Computed values

Compound; Space group; observed; Method; Remark; Result
BaMgGe; P4/nmm; density 4.54 g/cm³ (anti-PbFCl type, directly measured density); r²SCAN; -; "density 4.51 g/cm³; energy above competing phases -102 meV/atom; cohesive energy 3.19 eV/atom; states at Fermi level 0.08 per eV per atom"
PdPt7; Fm-3m; -; r²SCAN; the magnetic order is undecided; "largest atomic moment 0.23 μB; magnetisation 0.15 T; lead of parallel spins over the best other order 0.0 meV per magnetic atom"
Ga2RuO6; P4_2/mnm; -; r2SCAN+rVV10; -; "density 6.14 g/cm³; cohesive energy 4.87 eV/atom; states at Fermi level 0.235 per eV per atom"
Mn3Ni; I4/mmm; -; r²SCAN; -; "density 7.19 g/cm³; energy above competing phases 22 meV/atom; cohesive energy 3.71 eV/atom; states at Fermi level 0.59 per eV per atom"